Calculated properties

Q: What does r2SCAN+U give for W3Tl2O12 [C2/c]?
A: The mass that the first step gives off as O2 is 2.0 %.

Q: What does r²SCAN give for TcNbTi [P3m1]?
A: The magnetic moment is 0.0 μB per atom.

Task: estimate the r²SCAN result for Zr4Ni5Sn4 [P-43m].
Answer: volume 18 Å³ per atom

Q: What does r2SCAN+rVV10 give for the (1 1 0) surface plane of Mo3Na2Te4 [P-1]?
A: The surface energy is 0.5 J/m².

Q: What does r2SCAN+rVV10 give for the (001) surface of MoTeO6 [P21]?
A: The semilocal ionisation energy is 9.25 eV and the semilocal electron affinity is 6.61 eV.

Q: What does the study of a defect (r2SCAN+rVV10, against HSE06's band edges, with one trapped carrier's self-interaction removed) give for a substitutional Li impurity at the Mg site in MgCaAsI [P-3m1]?
A: The defect's formation energy in mid-gap, under the growth that favours it is 0.08 eV.

Q: What does HSE06 with spin-orbit coupling give for tetradymite-type Bi2TeSe2?
A: The excess of the least direct gap over the band gap by HSE06 with spin-orbit coupling is 0.04 eV and the narrowing of HSE06's band gap by spin-orbit coupling is 0.97 eV.

Q: What does r²SCAN give for ordered Cd0.9375Zn0.0625Se0.9375S1.0625 [R3]?
A: The binding energy of a hydrogen-like donor is 39.6 meV, the orbital radius of a hydrogen-like donor is 12.4 Å, the binding energy of a hydrogen-like acceptor is 44.4 meV, the orbital radius of a hydrogen-like acceptor is 11.1 Å and the static permittivity that screens a point charge is 14.8.

Task: estimate the r²SCAN result for ordered Hf0.5Ti0.5O2 [Pca21].
Answer: density 7.42 g/cm³, energy above competing phases 14 meV/atom and cohesive energy 7.29 eV/atom
Measurements on Hf0.5Ti0.5O2 (Pbcn) find a density of 7.21 g/cm³.

Q: What does r²SCAN give for RuBaO3 [P321]?
A: The shear modulus is 32 GPa and the Young's modulus is 85 GPa.

Q: What does RPA, on RPBE's structures give for the (1 1 1) surface plane of InCuPt2 [P4/mmm] (sites: 2)?
A: The adsorption energy of CO in the RPA is -1.16 eV.

Q: What does r²SCAN give for Ta2HfO7 [C2/c]?
A: The magnetic moment is 0.0 μB per atom.